{"formula": "FrZnI3", "sg": "P6_3/mmc", "xc": "optB88-vdW", "formation energy [eV per atom]": -1.2}
{"formula": "GaInBi2", "sg": "R3m", "xc": "r2SCAN", "formation energy [eV per atom]": 0.0}
{"formula": "Pd2SiGeS8", "sg": "P-1", "xc": "rVV10", "formation energy [eV per atom]": -0.4}
{"formula": "Zr5Hg", "sg": "P4/mmm", "xc": "HSE06", "formation energy [eV per atom]": -0.1}
{"formula": "Hf2ZrSe4Te2", "sg": "P3m1", "xc": "rVV10", "formation energy [eV per atom]": -1.1}
{"formula": "NaTaF6", "sg": "P42/mcm", "xc": "BLYP", "remark": "doubtful: it includes the strain energy of another functional's geometry", "formation energy [eV per atom]": -3.3}
{"formula": "La2PdIrAl4", "sg": "Amm2", "xc": "PBEsol", "formation energy [eV per atom]": -0.7}
{"formula": "Sc2IrAg", "sg": "P4/mmm", "xc": "PBEsol", "formation energy [eV per atom]": -0.6}
{"formula": "RaMgBiH", "sg": "P3m1", "xc": "HSE06", "formation energy [eV per atom]": -0.7}
{"formula": "TiGeN2O", "sg": "Cc", "xc": "LDA", "formation energy [eV per atom]": -1.5}
{"formula": "HgZnTe2", "sg": "Pmc2_1", "xc": "PBEsol", "formation energy [eV per atom]": -0.3}
{"formula": "Hf4AuGeC2", "sg": "P-6m2", "xc": "r2SCAN", "formation energy [eV per atom]": -0.9}